Simulation summary

SevenNet-0 (machine-learned potential) gives a neutral missing calcium atom in tetragonal Ca2CoNi3P4 in P-4m2 (40 atoms per supercell, pure elements as reference) a ΔEf of 2.92 eV.

PBEsol predicts that a neutral missing magnesium atom (next to 2 Cu, 1 Ir, 5 La and 4 Mg) in orthorhombic Mg4La2IrCu in Amm2 (24 atoms per supercell, pure elements as reference) has a ΔEf of 1.59 eV.

SCAN+rVV10 gives a neutral interstitial carbon atom in monoclinic Mg6ZnGa in C2/m (32 atoms per supercell, pure elements as reference) (remark: doubtful: it includes the strain energy of another functional's geometry) a ΔEf of 0.50 eV.

MACE-MPA-0 (machine-learned potential) gives a neutral missing carbon atom (next to 6 V) in trigonal V3MnGa2C2 in P3m1 (32 atoms per supercell, pure elements as reference) a ΔEf of 2.41 eV.

r2SCAN gives a neutral missing niobium atom (site 3 of 7) in orthorhombic TaNb15 in Cmmm (Nb-rich limit, 32-atom supercell) a ΔEf of 2.97 eV.

PBEsol predicts that a neutral missing lithium atom (site 1 of 2) in monoclinic Li2YScSe4 in P2/m (32 atoms per supercell, pure elements as reference) has a ΔEf of 2.83 eV.

BEEF-vdW predicts that a neutral strontium-on-barium antisite defect in tetragonal BaSrZn2 in P4/mmm (32 atoms per supercell, pure elements as reference) (remark: doubtful: it includes the strain energy of another functional's geometry) has a ΔEf of -0.02 eV.

PBEsol gives a neutral Cu vacancy in Sr2Cu2ZrSe5 in C2/m (30-atom cell, from the pure elements) a ΔEf of 0.57 eV.

SevenNet-0 (machine-learned potential) predicts that a neutral silicon-on-iron antisite defect in tetragonal ScFe4Si2 in P4_2/mnm (28 atoms per supercell, pure elements as reference) has a ΔEf of -0.33 eV.

r2SCAN gives a neutral missing lead atom in triclinic PbSnS2 in P-1 (32 atoms per supercell, pure elements as reference) (remark: doubtful: the cells may differ in a second way, such as a distortion that only some of them made, so their differences needn't come from the stated change) a ΔEf of 0.82 eV.

PBEsol gives a neutral missing tellurium atom in orthorhombic Mg2Cd2S3Te in Cmmm (32 atoms per supercell, pure elements as reference) a ΔEf of 1.09 eV.

PBEsol predicts that a neutral Ni vacancy (next to 12 Ni) in VNi7 in Fm-3m (32-atom cell, Ni-rich) has a ΔEf of 1.67 eV.

MACE-MPA-0 (machine-learned potential) gives a neutral missing hafnium atom (16-fold site) in monoclinic Hf4SiC2 in P2_1/m (28 atoms per supercell, pure elements as reference) a ΔEf of 3.95 eV.

SOGGA11 predicts that a neutral Zn interstitial in Sr4Zn3Ge in Pmm2 (32-atom cell, from the pure elements) (remark: doubtful: it includes the strain energy of another functional's geometry) has a ΔEf of 0.96 eV.

PBEsol gives a neutral missing vanadium atom in tetragonal V2W in I4/mmm (V-rich limit, 27-atom supercell) a ΔEf of 3.40 eV.

r2SCAN predicts that a neutral missing aluminum atom (8-fold site) in tetragonal Ni2AgAl3 in P4/mmm (24 atoms per supercell, pure elements as reference) (remark: doubtful) has a ΔEf of 2.67 eV.

PBEsol predicts that a neutral missing zirconium atom in rhombohedral PdZrF6 in R-3 (32 atoms per supercell, pure elements as reference) has a ΔEf of 13.47 eV.

r2SCAN gives a neutral selenium-on-lead antisite defect in orthorhombic PbCd3SSe3 in Pmm2 (32 atoms per supercell, pure elements as reference) a ΔEf of 1.39 eV.

r2SCAN predicts that a neutral missing iron atom (6-fold site) in rhombohedral YTi2Fe9 in R-3m (36 atoms per supercell, pure elements as reference) (remark: doubtful: a label or description may not fit the structure that was computed) has a ΔEf of 2.10 eV.

r2SCAN predicts that a neutral As-on-In antisite (site 2 of 4) in In7AsSb6 in I-4m2 (28-atom cell, from the pure elements) has a ΔEf of 1.70 eV.

r2SCAN gives a neutral palladium-on-antimony antisite defect (4-fold site) in tetragonal Ba2MgPd4Sb3 in P-4m2 (30 atoms per supercell, pure elements as reference) a ΔEf of 2.11 eV.

LDA predicts that a neutral missing selenium atom in a sheet of In2S2Se (35 atoms per supercell, pure elements as reference) has a ΔEf of 1.40 eV.

PBEsol gives a neutral interstitial nitrogen atom in orthorhombic Nb7Mo5 in Cmmm (Mo-rich limit, 24-atom supercell) a ΔEf of -1.76 eV.

HSE06 predicts that a neutral missing zinc atom (next to 2 Ta and 10 Zn) in cubic TaZn7 in Fm-3m (Ta-rich limit, 32-atom supercell) (remark: doubtful: it includes the strain energy of another functional's geometry) has a ΔEf of 0.22 eV.

HSE06 predicts that a neutral missing tungsten atom in cubic TiWMoAl in F-43m (32 atoms per supercell, pure elements as reference) (remark: doubtful: it includes the strain energy of another functional's geometry) has a ΔEf of 1.62 eV.

PET-OMat-S (machine-learned potential) predicts that a neutral missing sulfur atom (site 4 of 4) in monoclinic KV5S8 in C2/m (28 atoms per supercell, pure elements as reference) (remark: doubtful: the cell, or its vacuum, may be too small for this result) has a ΔEf of 1.79 eV.

PET-OMat-S (machine-learned potential) gives a neutral missing selenium atom in monoclinic TaNb4Se2S2 in C2/m (27 atoms per supercell, pure elements as reference) a ΔEf of 2.75 eV.

PBEsol predicts that a neutral missing strontium atom (site 3 of 3) in triclinic Sr3Ga3N5 in P-1 (44 atoms per supercell, pure elements as reference) (remark: doubtful) has a ΔEf of 4.99 eV.

PET-MAD-S 1.6 (machine-learned potential) predicts that a neutral missing molybdenum atom in tetragonal TiMo2Pt in P4_2/mmc (32 atoms per supercell, pure elements as reference) has a ΔEf of 2.54 eV.

PBEsol predicts that a neutral missing titanium atom in cubic Ti3Ge in Pm-3n (Ge-rich limit, 32-atom supercell) has a ΔEf of 0.87 eV.

HSE06 predicts that a neutral Tl-on-Rb antisite in Rb2NaTlF6 in Fm-3m (40-atom cell, from the pure elements) (remark: doubtful: it includes the strain energy of another functional's geometry) has a ΔEf of 2.26 eV.

r2SCAN gives a neutral Y vacancy in YHfPt6 in P4/mmm (32-atom cell, from the pure elements) a ΔEf of 5.61 eV.